DFT results

At the HSE06-D3(BJ)//r2SCAN+rVV10 level, the reaction O-H* + MoCp2H2 → O-MoH(C5H5)2* + H2 (MoCp2H2 = bis(cyclopentadienyl)dihydridomolybdenum) at a full inhibitor layer of (dimethylamino)trimethylsilane (bound by SiMe3(NMe2) + H* → SiC3H9* + C2H7N; 2.8 per nm²), less one molecule per cell, on amorphous SiO2 with 4.1 OH per nm² (1.45 nm² cell) (remark: not checked against measurements; one patch of a glass that a learned potential made; the slab has a lower form) shows a reaction energy (from the separated reactants to the adsorbed products) of 0.19 eV and a reaction energy (from the separated reactants to the separated products) of 0.11 eV.
According to r2SCAN+rVV10//rev-vdW-DF2, the reaction MoH(Cp)* → Mo(Cp)* + H* on Mo(321) (remark: this method puts whole depositions too far uphill) has a reaction energy (each species adsorbed separately) of -0.07 eV.
At the RPBE//r2SCAN+rVV10 level, the reaction iPrOH → C3H7O* + H* (by C-H scission; iPrOH = isopropanol) on bare Ru(0001) (1.01 nm² cell) (remark: not checked against measurements) shows a reaction energy (from the separated reactants to the adsorbed products, with the surface annealed) of 0.17 eV.
At the optB88-vdW//r2SCAN+rVV10 level, the reaction MoOCl4 → MoOCl3* + Cl* at a full inhibitor layer of butanal (bound by butanal → C4H7O* + ½ H2; 5.6 per nm²), less one molecule per cell, on bare (100) face of TiN (1.78 nm² cell) (remark: not checked against measurements; other bonds change too) shows a reaction energy (from the separated reactants to the adsorbed products) of -2.80 eV.
According to optB88-vdW//rev-vdW-DF2, the reaction SiHF3* → SiHF2* + F* on Si-terminated MnP-type RhSi(011) (axes b < a < c) (remark: not checked against measurements) has a reaction energy (each species adsorbed separately) of -1.00 eV.
According to RPBE//rev-vdW-DF2, CHCHO(a) → HCO(a) + CH(a) on the rhodium (211) surface (remark: not checked against measurements) has a reaction energy (each species adsorbed separately) of 0.02 eV.
At the r2SCAN+rVV10//rev-vdW-DF2 level, *CH$_{3}$CH(CH$_{2}$)OH → *CH$_{3}$C(CH$_{2}$)OH + *H over Cu(111) (remark: not checked against measurements) shows a reaction energy (each species adsorbed separately) of -0.12 eV.
At the optB88-vdW//r2SCAN+rVV10 level, the reaction HfCl4 → HfCl3* + Cl* at a full inhibitor layer of (dimethylamino)trimethylsilane (bound by SiMe3(NMe2) + H* → SiC3H9* + C2H7N; 3.4 per nm²) on amorphous InGaZnO$_{4}$ with 6.9 OH/nm² (1.16 nm² cell) (remark: not checked against measurements; one patch of a glass that a learned potential made; the slab has a lower form) shows a reaction energy (from the separated reactants to the adsorbed products) of 0.62 eV.